| crystal | case | theory | remark | energy relative to the wurtzite phase [meV per formula unit] |
|---|---|---|---|---|
| (Zn, Zr) co-doped layered hexagonal GaN with 25% Zn and 25% Zr on the cation sites, layers held flat | fully relaxed, single Ga24Zn12Zr12N48 SQS | DFT (PBEsol) | not checked against measurements | 174.6 |
| zinc blende AlN with Ca on 4.17% of the cation sites and Si on 4.17% of the cation sites | stress-free, one quasi-random Al44Ca2Si2N48 cell | DFT-LDA | not checked against measurements | 59.6 |